We ran r2SCAN+rVV10 on a freestanding HfO2 membrane with (001) faces and 6 cation layers, derived from the polar oIII polymorph (Pca2_1) (unpassivated film, in-plane lattice biaxially strained by -3%, c is the polar axis, surface names follow its pre-relaxation polarization) (remark: not checked against measurements; the film left that phase as it relaxed, and what it became depends on the search) and found that its surface excess energy per unit area, averaged over both sides and referenced to the equally strained crystal is 1.873 J m-2, its E_rel (ref. bulk m-phase, P21/c, at zero strain) is 626.2 meV per cation and its ΔE_vac (P+ surface minus P− surface) is -0.01 eV.

We ran LDA on r2SCAN+rVV10 geometries on a freestanding ZrO2 membrane with (111) faces and 5 cation layers, derived from the polar oIII polymorph (Pca2_1) (polar direction [001], 1×2 periodicity, adsorbed F⁻ (positive face) and F substituting for lattice O (negative face), each at 3 per 92 Å² cell) (remark: not checked against measurements; includes the effect of the field from its faces' net charge) and found that its excess energy normalised to surface area, averaged over both sides, taking the crystal and free HF and H2O at 0 K as zero is 0.735 J m-2, its excess energy over the bulk monoclinic (P21/c) polymorph and free HF and H2O molecules at 0 K is 250.0 meV per cation and its ΔE_rxn per surface charge pair for bare slab + HF → modified slab + H2O is -3.043 eV.